Simulation summary

| formula | space group | case | theory | remark | result |
|---|---|---|---|---|---|
| Pr3AsSe2 | Immm | (103) surface | r2SCAN | - | E_surf 0.6 J/m2 |
| Ga8BiAs7 | F-43m | (110) surface | r2SCAN | - | E_surf 0.6 J/m2 |
| gillespite-type CaCrSi4O10 | - | - | r2SCAN+U | - | slope of wavenumber versus pressure for the highest mode at the Brillouin zone centre 7.57 cm⁻¹ per GPa; mode Grüneisen parameter of the highest-frequency zone-center phonon 0.60; pressure-induced shift rate of the highest-frequency Raman peak 7.36 cm⁻¹ per GPa; min. mode Gruneisen parameter at Γ (wavenumbers over 50 cm⁻¹) -12.66; bulk modulus B under hydrostatic conditions 102 GPa; frequency of the highest optical mode at q = 0 neglecting LO–TO splitting 1285 cm-1 |
| Ca3Pt7B2 | R-3m, No. 166 | - | r2SCAN | - | net magnetic moment μ 0.0 μB/atom |
| Hf | P6/mmm | - | r2SCAN | - | plasma frequency anisotropy ωp,mid/ωp,max along the principal axes 1; solar-weighted absorptance of a planar surface 43 %; light transmittance τv of a layer of thickness 200 nm under daylight illumination 0.00 %; plasmonic FOM (−Re ε/Im ε) at 555 nm 0.00; power reflection coefficient at 555 nm 53 %; reflectivity difference ΔR between polarisations at λ = 555 nm 4 points |
| dolomite CaMg(CO3)2 | R-3 | (01-12) surface | r2SCAN | - | E_surf 0.7 J/m2 |
| Ti3Ge7O20 | Cmmm, No. 65 | - | HSE06 | - | computed energy band gap 3.4 eV |
| Er3CuAl3Si2 | P-62m, No. 189 | - | r2SCAN | 4f levels left out | computed energy band gap 0.0 eV |
| Sc2GeSe | R-3m, No. 166 | - | anisotropic Eliashberg theory in r2SCAN | - | anisotropic Eliashberg Tc (r2SCAN, with any spin-orbit correction) 0.0 K |
| chalcopyrite CuBSe2 | - | - | r2SCANh, of the electrons alone, at long wavelengths | - | optical birefringence 0.032; refractive index (RI) 2.838 |
| MgSiO3 | Pbcn | (110) surface | r2SCAN | - | E_surf 1.1 J/m2 |
| (101) Ta2Cr2C3 surface | C2/m, No. 12 | - | r2SCAN | - | workfunction 3.8 eV |